1. SnSbF5 (No. 57): r2SCAN+rVV10 distance between the nearest antimony and fluorine atoms 1.95 Å, distance between the nearest tin and fluorine atoms 2.15 Å
2. lithium bismuth tin chloride LiBiSnCl6 (No. 163): r2SCAN+rVV10 density of states effective mass for electrons 3.7 m_e, 300 K effective density of conduction-band states NC 1.8e+20 cm⁻³, energy offset of the second conduction band from the first 0.00 eV, effective hole mass 0.82 m_e, hole density-of-states effective mass 0.78 m_e, effective DOS Nv (T = 300 K) 1.7e+19 cm⁻³
3. scandium nitride Sc4N (No. 15): r²SCAN average volume per atom 19.8 Å^3/atom
4. BiNbSe (C2/m): r²SCAN absorption cross section per particle volume (C_abs/V) for a small sphere immersed in water, 400 to 700 nm 11 μm²/μm³, absorption cross section per particle volume (C_abs/V) for a small sphere immersed in water, 700 to 1350 nm 5.2 μm²/μm³
5. strontium gold scandium sulfide SrAuScS3 (No. 62): r²SCAN heat of formation -1.68 eV/atom
6. Zr3Ir2Cu (Cmmm): r²SCAN ρλ figure of merit along the worst transport axis 12.3 ×10⁻¹⁶ Ω m²
7. K2UHfN4 (P2/m): r²SCAN effective mass of electrons 2.90 m_e
8. Cu2AuZn8 (Imm2): r²SCAN elastic stiffness C11 172 GPa, elastic stiffness C12 69.6 GPa, elastic stiffness C13 85.2 GPa, elastic stiffness C22 161 GPa, elastic stiffness C23 95.3 GPa, elastic stiffness C33 149 GPa
9. niobium nickel arsenide Nb5Ni4As4 (No. 87): r²SCAN plasma energy 2.23 eV, vF,rms 2.39 ×10⁵ m/s, electrical resistivity times electron MFP 24.7 ×10⁻¹⁶ Ω m², smallest intraband plasma frequency 2.16 eV, maximum Drude plasma frequency 2.35 eV, ρλ product along the best axis 22.8 ×10⁻¹⁶ Ω m²
10. scandium tungsten ruthenium silicide Sc2WRu5Si2 (No. 127): r²SCAN heat of formation -0.65 eV/atom
11. YPt2B2 (C2/c): r²SCAN bulk modulus B0 184 GPa
12. scandium indium selenide Sc2InSe (No. 160): r²SCAN Se 4p orbital occupancy per atom 4.7, DOS-weighted average of E − EF over occupied Se 4p states -4.99 eV
13. calcium magnesium titanium oxide CaMgTi2O6 (No. 146): r²SCAN elastic stiffness C11 318 GPa, elastic stiffness C12 142 GPa, elastic stiffness C13 80.3 GPa, elastic stiffness C33 229 GPa, elastic stiffness C44 67.8 GPa, elastic stiffness C14 11.6 GPa
14. lithium yttrium silicide LiY2Si2 (No. 127): r²SCAN net magnetic moment μ 0.15 μ_B/atom
15. barium rhodium palladium antimonide Ba2RhPd4Sb3 (No. 115): r²SCAN plasma energy 3.48 eV, vF,rms 3.87 ×10⁵ m/s, electrical resistivity times electron MFP 17.4 ×10⁻¹⁶ Ω m², smallest intraband plasma frequency 2.35 eV, maximum Drude plasma frequency 3.93 eV, ρλ product along the best axis 14.0 ×10⁻¹⁶ Ω m²
16. barium indium arsenide BaInAs (No. 62): r2SCAN+rVV10 interband ε2 at 3 eV 13, interband ε2 at 5 eV 6.6